O2 adsorbed on Mo/Si-terminated tetragonal MoSi2(110) by r2SCAN+rVV10//rev-vdW-DF2 (remark: the same calculation in rev-vdW-DF2 missed its lab check; some starts fell apart, so it may be short-lived) => energy of adsorption (negative = exothermic) -2.70 eV, formation energy w.r.t. H2O(g) + H2(g) 2.27 eV
wurtzite Al0.83Sc0.17N with Lu on 4.17% of the cation sites, stress-free, one quasi-random Al38Sc8Lu2N48 cell by LDA => ε_⊥(0) relative to c at fixed strain 9.18, c-axis static dielectric constant, strain-clamped 11.65
one Ga atom filling a single Si vacancy in the uppermost plane of the Ni/Si-terminated NiSi (111) facet, indexed with b < a < c by r2SCAN+rVV10 on rescaled rev-vdW-DF2 geometries (remark: the same calculation in rev-vdW-DF2 missed its lab check on pure metals) => substitutional incorporation energy (Ga source: gaseous GaH3 minus 3/2 H2, Si sink: crystalline Si) -1.64 eV, segregation energy E_seg with respect to the same type of site at a depth of 4.9 Å (negative if this site is favoured) -0.31 eV
Sn(NMe2)4 adsorbed on bare rutile SnO2(110), 0.78 intact molecules per nm² by r2SCAN+rVV10 (remark: not checked against measurements; depends on the slab's thickness) => adsorption energy, defined as E(adsorbate/surface) − E(surface) − E(free adsorbate) -3.29 eV
Cl-terminated Si(100)-(2×1), one Cl per surface dimer atom, reaction Cl* + Si2H6 → SiH3* + SiH3Cl, 1.18 nm² slab cell, gas phase at 10 Pa by transition-state theory on ωB97M-V//r2SCAN+rVV10 (remark: r2SCAN+rVV10 missed its lab check on sticking probabilities; a higher saddle may lie on the way; a lower, reacted state exists; the saddle covers only part of the step; with estimated vibrations) => log10 of the site-normalised net rate (s⁻¹) at 150 °C, parallel reactions not considered -25.2, log10 of the site-normalised net rate (s⁻¹) at 250 °C, parallel reactions not considered -20.3, log10 of the site-normalised net rate (s⁻¹) at 350 °C, parallel reactions not considered -16.9, log10 of the site-normalised net rate (s⁻¹) at 450 °C, parallel reactions not considered -14.5
gaseous GaMe2(CF3), name: dimethyl(trifluoromethyl)gallium by r2SCAN-D4//ωB97X-D3(BJ) (remark: not checked against measurements) => ionization energy (adiabatic) 8.76 eV, AEA 0.70 eV, first VDE of the corresponding monoanion 1.61 eV
B_Al substitutional defect at the 180° DW on (21-30) in wz-AlN, IDB* with kinks every 2½ cells, wall stepping by motion of these kinks, +2% biaxial strain perpendicular to the polar axis, charge state 0, one defect per 82 Å² of wall area by PBEsol on r2SCAN+rVV10 geometries (remark: not checked against measurements) => easier-direction activation barrier for a domain-wall step across the defect 0.625 eV, barrier to the wall stepping through the defect in the less favourable direction 0.630 eV, ΔE_barrier for the DW to pass the defect, overall, easier direction 0.877 eV, highest overall energy barrier for domain-wall motion past the defect in the harder direction 0.878 eV, activation energy for motion of an equal area of pristine domain wall 0.752 eV
amorphous Si3N4 surface with 4.3 NH2 nm⁻² and 4.3 NH nm⁻², reaction PhCOOH → C7H5O2* + H* (by O-H scission, opening one of the surface's Si-N bonds; PhCOOH = benzoic acid), supercell area of 1.16 nm² by rev-vdW-DF2//r2SCAN+rVV10 (remark: not checked against measurements; its edge-sharing tetrahedra may be unusually reactive; one patch of a glass that a learned potential made; the slab has a lower form) => reaction energy with the products still adsorbed, referenced to the separated reactants -1.24 eV
pristine Ru(10-10), reaction MoO2Cl2 → MoO2Cl* + Cl*, supercell area of 0.92 nm² by optB88-vdW//r2SCAN+rVV10 (remark: not checked against measurements; its electronic state is in doubt; r2SCAN+rVV10's magnetism here may be an artefact; the path is probably at a poor site) => reaction energy with the products still adsorbed, referenced to the separated reactants -3.96 eV
O_Se in free-standing monolayer 1T-SnSe2 by HSE06 (remark: the defect holds the carrier little better than the perfect sheet does; such values missed their lab check) => (2+/0) thermodynamic transition level above the valence band edge -0.15 eV, (2+/0) thermodynamic transition level below the conduction band edge 1.67 eV, ε(+2/0) vs. vacuum -6.73 eV
gas-phase reaction SiH3Et → SiH2Et + H by PBE0-D3(BJ) => Si-L bond length in the reactant (L = leaving ligand, bound through H) 1.489 angstrom, total Wiberg-Mayer bond index to the leaving ligand 0.96, relaxed force constant of the breaking bond 278 N/m, Σq_Bader over the atoms of the leaving ligand, reactant state -0.68 e, D_e to unrelaxed fragments 386 kJ/mol
alpha-Ga2O3, phosphorus incorporated on the oxygen sublattice by DD-RSH-CAM (remark: the host's gap may be too wide; this method missed its lab check) => (3+/1+) thermodynamic transition level above the valence band edge 3.88 eV, (3+/1+) thermodynamic transition level below the conduction band edge 2.02 eV, (1+/1-) thermodynamic transition level above the valence band edge 4.29 eV, (1+/1-) thermodynamic transition level below the conduction band edge 1.61 eV
amorphous HfO2 with 6.7 OH per nm², reaction O-H* + MoO2Cl2 → O-MoO2Cl* + HCl at a full inhibitor layer of acetylacetone (enol) (bound by Hacac + OH* → C5H7O2* + H2O; 3.3 per nm²), less one molecule per cell,, 1.19 nm² cell by r2SCAN+rVV10 (remark: not checked against measurements; one patch of a glass that a learned potential made) => E(separated products) − E(separated reactants) -0.34 eV
non-crystalline In–Ga–Zn oxide with [In]:[Ga]:[Zn] = 1:2:1, O atom (bonded to 3 In and 1 Ga at 1.98 to 2.23 Å), undefected host, quenched structure no. 4 by LAK on r2SCAN geometries (remark: such values missed their lab check; a learned potential made the glass) => C_Q(¹⁷O) 1.67 MHz
gas-phase dissociation FeCp(CO)2⁺ → FeCp(CO)⁺ + CO by ωB97M-V//ωB97X-D3(BJ) (remark: not checked against measurements; a ground state's spin is unsure) => D(0 K) 1.29 eV
the gas-phase reaction [W(OMe)5]2 → 2 W(OMe)5 by a collision-limit estimate on r2SCAN-D4//PBE0-D3(BJ) (remark: not checked against measurements; a ground state's spin is unsure) => log10(k∞,max/s⁻¹) at 200 °C 4.9, log10(k∞,max/s⁻¹) at 300 °C 7.8, log10(k∞,max/s⁻¹) at 400 °C 9.8
MgSiO3 (amorphous), reaction Si-O + NH3 → Si-NH2 + H-O of one molecule with one Si-O bond, min. found across such bonds by rev-vdW-DF2 on r2SCAN+rVV10 geometries (remark: barely checked against measurements; a learned potential made the glass; probably about 0.2 eV too low, to judge by coupled cluster on molecules; the search is unsure in glasses with a metal; the attacked bond doesn't fully break; a higher saddle may lie on the way) => relative TS energy ΔE_TS (w.r.t. the gas-phase reactant and guest-free glass) 0.42 eV
tetragonal (P42/nmc) phase of Hf0.5Zr0.5O2 doped with Gd on 12.5% of cation sites, with 3.12% of the O sites vacant for charge compensation, film constrained in plane to the (001) net of the polar phase, biaxially strained by 0%, own lowest-energy orientation, alloy modeled by one Hf14Zr14Gd4O62 SQS by r²SCAN (remark: not checked against measurements; the tetragonal cell is distorted, and is tetragonal only on average) => smallest pseudocubic lattice constant 5.098 angstrom, length of the middle pseudocubic axis 5.117 angstrom, long-axis lattice parameter of the pseudocubic cell 5.285 angstrom
wurtzite GaN with In on 33.3% of the cation sites, (0001) film at -3% biaxial strain, one quasi-random Ga32In16N48 cell by r2SCAN+rVV10 (remark: not checked against measurements) => a lattice parameter 3.197 angstrom, c-axis lattice constant 5.447 angstrom
α-quartz SiO2(0001) with 9.7 × 10¹⁴ F atoms/cm², etch step (*O)2SiF2 + CF4(g) → (*O)SiF3 + *OCF3 (CF4 breaking the Si-O back bond), in-plane cell area of 1.44 nm² by rev-vdW-DF2//r2SCAN+rVV10 (remark: r2SCAN+rVV10 missed its lab check on barriers) => activation barrier relative to the adsorbed reactants 3.74 eV, TS energy relative to isolated reactants 3.60 eV, reverse activation energy 1.96 eV, overall barrier height (largest energy of any state relative to any preceding state) 3.74 eV
aqueous half-reaction [Mn(NH3)3(H2O)3]³⁺ + e⁻ ⇌ [Mn(NH3)3(H2O)3]²⁺ by ωB97M-V/SMD//B3LYP-D4 with no outer waters and a literature proton hydration energy (remark: this method missed its lab check; the method's mean absolute error on like measurements is 0.49 V) => standard half-cell reduction potential versus SHE 1.59 V
sapphire (Al2O3), hafnium incorporated on the aluminum sublattice, charge-neutral, 1 unpaired spin by PBEsol (partly with r2SCAN force constants) + T-matrix (remark: not checked against measurements; leaves out scattering by the defect's spin or reorientation; the force constants are rough; sensitive to a small gap between the defect's levels) => phonon-scattering resonance frequency f_res 3.1 THz
TiN(111) with 1 ML O on the next N sites, H on 1/3 of the O, and adsorbed O2, 1.08 intact molecules per nm² by r2SCAN+rVV10 (remark: an idealized termination; at best metastable, as a reacted form is lower in r2SCAN+rVV10; a bond of the surface opens) => net charge of the adsorbed species by Bader partitioning -1.04 e, adsorbate-induced work-function shift, Δφ 1.16 eV, size of the Hirshfeld-partitioned spin moment on the adsorbed species 0.00 μB
gas-phase reaction [Ba(OEt)2]2 → 2 Ba(OEt)2 by ωB97M(2)//PBE0-D3(BJ) (remark: not checked against measurements) => Δ_dissH(298 K) 213.0 kJ/mol